{"compound": "Cu", "space_group": "Fm-3m", "system": "Al_Cu–Cl_Cu defect pair, 108-site supercell, 5.10 Å apart, on lattice sites 5.05 Å apart, sharing 1 host neighbour", "method": "r2SCAN", "V_rel(pair) − ΣV_rel(isolated defects) [Å³]": -0.1, "maximum displacement d_max of the host atoms [Å]": 0.09, "net Bader charge of aluminum [e]": 1.78, "shortest aluminum-copper distance [Å]": 2.49, "Al off-site displacement [Å]": 0.04, "net Bader charge of chlorine [e]": -0.61}
{"compound": "clean (100)-oriented TiN surface", "system": "surface Ti atom (bonded to 5 N, and to S of the adsorbate; 0.1 Å below the adsorbate-free surface's top heavy atom) beside intact adsorbed H2S, coverage 0.86 per nm²", "method": "PBEsol ΔSCF on r2SCAN+rVV10 geometries", "remark": "its lab check passed, but had no case like this; its calibration, in a metal, may not carry over", "titanium 2p3/2 electron binding energy below the Fermi level after calibration against a single experimental peak [eV]": 454.80}
{"compound": "borophosphosilicate glass with three B and two P to 14 Si (modelled as Si28B6P4O75)", "system": "reaction Si-O + H2 → Si-H + H-O of one molecule with one Si-O bond, at one 1.62 Å bond picked for a low product, with the attacked Si bonded to 4 O, and the leaving O to 1 B and 1 Si at an angle of 121° to the bond", "method": "transition-state theory on r2SCAN+rVV10", "remark": "not checked against measurements; the glass is a bond-switching model; other bonds change too; may be several orders of magnitude too high; includes a lasting rearrangement of the glass; no tunnelling or back reaction", "base-10 logarithm of the per-bond reaction rate in s⁻¹ under equilibrium with the gas phase (p = 1 bar, T = 25 °C)": -32.9}
{"compound": "W(110) surface carrying 10.6 adsorbed hydrogen atoms per nm², with no termination before adsorption", "system": "0.85 nm² cell", "method": "r2SCAN+rVV10", "Bader charge state (average net charge) of newly added H attached to 3 W [e]": -0.48, "mean H-W bond length for added H bonded to 3 W [Å]": 1.995}
{"compound": "amorphous phase of In-Ga-Zn-O with 1:3:2 cation stoichiometry", "system": "Zn atom (bonded to 4 O; 2.74 Å from the defect) at interstitial H (charge -1; as a hydroxyl; nearest metals Ga at 2.4 Å, Zn at 2.5 Å, Zn at 2.5 Å, Zn at 2.7 Å and Ga at 2.7 Å)", "method": "r2SCAN", "remark": "such values missed their lab check; a learned potential made the glass; metals trap two of the electrons, and in HSE06 such forms are almost never as stable as charge +1; includes a lasting rearrangement of the glass; the sign means little, as η is near 1", "⁶⁷Zn C_Q [MHz]": 8.4, "electric field gradient asymmetry parameter": 0.90}
{"compound": "perovskite SrTiO3 with 1 Ba for Sr in 4 formula units", "system": "(111) film clamped to the lattice of SrRuO3, space group Pm, pseudocubic axes a ≤ b ≤ c, single domain at 0 K and fixed strain", "method": "PBEsol", "remark": "the same calculation in r2SCAN+rVV10 missed its lab check; functionals disagree on how polar it is; for one orientation of the dopants; seems to include a switch that may be irreversible; the cell is polar, so this may be a frozen ferroelectric's response; omits the quantum motion that keeps real SrTiO3 non-polar", "out-of-plane dielectric constant between fields of ±1 MV/cm": 357, "induced out-of-plane polarisation at a field of 1 MV/cm, in the stiffer sense [μC cm⁻²]": 7.46, "out-of-plane Wst at 1 MV/cm (stiffer field polarity) [J/cm³]": 3.39}
{"compound": "gaseous Si(OMe)3(OCH2CF3)", "system": "name: trimethoxy(2,2,2-trifluoroethoxy)silane", "method": "r2SCAN-D4//ωB97X-D3(BJ)", "remark": "not checked against measurements", "ionization energy without geometry relaxation [eV]": 9.63, "adiabatic ionisation potential (AIP) [eV]": 9.22}
{"compound": "wurtzite AlN with 16.7% Mg and 8.33% Ta on the cation sublattice", "system": "(0001) film at -1% biaxial strain, one quasi-random Al36Mg8Ta4N48 cell", "method": "r2SCAN+rVV10", "remark": "not checked against measurements", "basal-plane static dielectric constant at fixed strain": 8.34, "ε33^S (static)": 10.04}
{"compound": "diamond cubic Si", "space_group": "Fd-3m", "system": "interstitial Au (Au(i)), net spin 1 μB at charge 0 and 0 μB at charge -1, in a metastable form at charge -1", "method": "HISS", "remark": "one charge is never the lowest (negative U); such values missed their lab check", "classical (Franck-Condon) emission energy for radiative hole capture at charge -1 [eV]": 1.41}
{"compound": "layered hexagonal phase of GaN with a boron cation fraction of 8.33%, constrained to stay flat", "system": "clamped to the wurtzite phase's (0001) plane at 0% biaxial strain, one quasi-random Ga44B4N48 cell", "method": "r2SCAN+rVV10", "average Bader charge per Ga atom [e]": 1.69, "average Bader charge per B atom [e]": 2.28, "average Bader charge per N atom [e]": -1.74}
{"compound": "alpha-Al2O3", "space_group": "R-3c", "system": "Ga atom occupying an Al lattice site (Ga(Al)), net spin 1 μB at charge -1 and 0 μB at charge -2", "method": "r2SCAN", "remark": "one charge is never the lowest (negative U); this method missed its lab check", "trap level Et − Ev (−1/−2) [eV]": 6.45, "trap depth Ec − Et (−1/−2) [eV]": 0.70}
{"compound": "Al-terminated Al3Ta(110) with one Al atom in the surface plane replaced by Si", "method": "RPBE on rescaled rev-vdW-DF2 geometries", "remark": "the same calculation in rev-vdW-DF2 missed its lab check on pure metals", "substitution energy of Si for Al relative to bulk Si and bulk Al [eV]": 0.03, "segregation energy ΔE_seg referenced to a like site 5.3 Å beneath the surface (negative values favour this site) [eV]": -0.25}